DFT results

With r²SCAN with HSE06 band edges, we obtain for a palladium-for-zirconium substitution in tetragonal ZrO₂ an unpaired-spin count for q = -4 of 0.00.
Calculations on a carbon-for-nitrogen substitution in MgSnN₂ (Pna2₁, No. 33) (site 4a: 0.08 0.62 0.38) with r²SCAN with HSE06 band edges yield an unpaired-spin count for q = +3 of 0.00, an unpaired-spin count for q = +1 of 2, an unpaired-spin count for q = 0 of 1 and an unpaired-spin count for q = -1 of 0.00.
Calculations on a scandium-for-magnesium substitution in Rb₂Mg₅As₄ (Cmcm, No. 63) (8f site at (0, 0.36, 0.61)) with r²SCAN+rVV10 with HSE06 band edges (remark: further charges may be stable) yield an unpaired-spin count for q = +1 of 0.00 and an unpaired-spin count for q = 0 of 1.
Calculations on a chlorine-for-oxygen substitution in Hf₃SiO₈ (I4̄2m, No. 121) (Wyckoff position 8i (0.2, 0.2, 0.42)) with r²SCAN with HSE06 band edges (remark: further charges may be stable) yield an unpaired-spin count for q = +1 of 0.00 and an unpaired-spin count for q = 0 of 1.
Calculations on In vacancy in InAl3N4 (Cm) with r²SCAN with HSE06 band edges yield an unpaired-spin count for q = +3 of 0.00, an unpaired-spin count for q = +2 of 1, an unpaired-spin count for q = +1 of 0.00, an unpaired-spin count for q = 0 of 3, an unpaired-spin count for q = -1 of 2 and an unpaired-spin count for q = -2 of 1.
Calculations on the strontium self-interstitial in K2NiF4-type Sr₂HfO₄ with r²SCAN with HSE06 band edges (remark: further charges may be stable; The perfect crystal gains by a distortion that a defect or a carrier set off in another calculation, so it is probably unstable at 0 K, and these numbers are for the undistorted form) yield an unpaired-spin count for q = +2 of 0.00 and an unpaired-spin count for q = +1 of 1.
With r²SCAN with HSE06 band edges, we obtain for Si on Al's site in Sr2AlNbO6 (Fm-3m) (remark: further charges may be stable) an unpaired-spin count for q = +1 of 0.00 and an unpaired-spin count for q = 0 of 1.
Calculations on a lanthanum-for-strontium substitution in alpha-SrCN₂ with r²SCAN with HSE06 band edges yield an unpaired-spin count for q = +1 of 0.00, an unpaired-spin count for q = 0 of 1 and an unpaired-spin count for q = -1 of 0.00.
Calculations on a nitrogen-for-sulfur substitution in Cu₂ZnSiSe₂S₂ (C2, No. 5) with r²SCAN with HSE06 band edges (remark: further charges may be stable) yield an unpaired-spin count for q = 0 of 1 and an unpaired-spin count for q = -1 of 0.00.
Calculations on Al on Mg's site in Mg2V2O7 (P-1) (site 2i at 0.01 0.29 0.08) with r²SCAN with HSE06 band edges (remark: further charges may be stable) yield an unpaired-spin count for q = +1 of 0.00 and an unpaired-spin count for q = 0 of 1.
Calculations on a nickel-for-bismuth substitution in AgBiSCl₂ (Cmcm, No. 63) with r²SCAN with HSE06 band edges yield an unpaired-spin count for q = 0 of 1, an unpaired-spin count for q = -1 of 2 and an unpaired-spin count for q = -2 of 1.
With r²SCAN with HSE06 band edges, we obtain for F vacancy in YSnF7 (P21/c) (site 4e at 0.48 0.23 0.36) an unpaired-spin count for q = +1 of 0.00, an unpaired-spin count for q = 0 of 1 and an unpaired-spin count for q = -1 of 0.00.
Calculations on the oxygen self-interstitial in La₂SiO₅ (P2₁/c, No. 14) with r²SCAN with HSE06 band edges yield an unpaired-spin count for q = +2 of 0.00, an unpaired-spin count for q = +1 of 1, an unpaired-spin count for q = 0 of 0.00 and an unpaired-spin count for q = -2 of 0.00.
Calculations on C on P's site in Ca4AsPO (I4mm) with r²SCAN with HSE06 band edges yield an unpaired-spin count for q = +1 of 2, an unpaired-spin count for q = 0 of 1 and an unpaired-spin count for q = -1 of 0.00.
Calculations on a cadmium monovacancy in ordered Mg₀.₂Cd₀.₈Se (I4̄, No. 82) with r²SCAN+rVV10 with HSE06 band edges yield an unpaired-spin count for q = +2 of 0.00, an unpaired-spin count for q = -1 of 1 and an unpaired-spin count for q = -2 of 0.00.
Calculations on Si on Al's site in rhombohedral LaAlO3 (R-3c) with r²SCAN with HSE06 band edges (remark: further charges may be stable) yield an unpaired-spin count for q = +1 of 0.00 and an unpaired-spin count for q = 0 of 1.